| formula | space group | functional | result |
|---|---|---|---|
| cubic Cr2V2OF6 | Fd-3m | r²SCAN+U | Nv at 300 K 2.1e+21 per cm³; VB1–VB2 splitting in the spin channel of the VBM 0.00 eV; ΔE to VB top of opposite spin 0.33 eV |
| monoclinic Y3Ni2Sn4 | C2/m | r²SCAN | CIELAB lightness L* 70; CIELAB a* 1; yellowness (b*) -1; colour coordinate C* (CIELAB) 1 |